DFT results

At the r²SCAN+rVV10 level, the band of the torsion of OH bonded to Hf (mixed with the motion of the slab's own bonds; one mode per cell) at the reacting site before the step O-H* + TaCl5 → O-TaCl4* + HCl on hydroxyl-terminated monoclinic HfO2(-111) with 2.3 terminal and 2.3 bridged OH per nm² (1.3 nm² surface cell) (remark: not checked against measurements; less sure, as it couples to atoms that were held) shows an integrated IR absorption intensity per cell, polarised along the surface normal of 22 km/mol.

According to r²SCAN+rVV10, the band of the bend of OH bonded to three Mo (the higher in wavenumber of 2 such; one mode per cell) at the reacting site after the step H2O → OH* + H* (H2O dissociates at a bond to H) on Mo(110)-(2×1)-O with O in threefold hollows at half-monolayer coverage (1.1 nm² surface cell) (remark: not checked against measurements; the product may have lower forms) has an integrated IR absorption intensity per cell, polarised along the surface normal of 0.7 km/mol.

At the rev-vdW-DF2 level, the band of the Si-O stretch of OH bonded to Si (the 2nd highest in wavenumber of 3 such; one mode per cell) at the reacting site after the step (O)2Hf(NEtMe)2* + H2O → (O)2Hf(NEtMe)(OH)* + HNEtMe (earlier: Hf(NEtMe)4 binds at O-H and loses NEtMe as HNEtMe, then the grafted group loses NEtMe as HNEtMe to another O-H) on amorphous SiO2 surface model (OH coverage = 4.1 nm⁻²) (1.5 nm² surface cell) (remark: not checked against measurements; one small patch, and a learned potential made the glass; the product may have lower forms) shows an integrated IR absorption intensity per cell, polarised along the surface normal of 53 km/mol.

According to rev-vdW-DF2, the band of the bend of OH bonded to Ga and In (mixed with the torsion of OH bonded to Si; bend of OH bonded to two Zn; the 3rd highest in wavenumber of 5 such; 2 modes per cell) at the reacting site after the step O-SiH2(NEt2)* + H2O → O-SiH2(OH)* + HNEt2 (earlier: SiH2(NEt2)2 binds at O-H and loses NEt2 as HNEt2) on amorphous InGaZnO4 with 6.9 OH per nm² (1.2 nm² cell) (remark: not checked against measurements; one small patch, and a learned potential made the glass; the product may have lower forms) has an integrated IR absorption intensity per cell, polarised along the surface normal of 19 km/mol.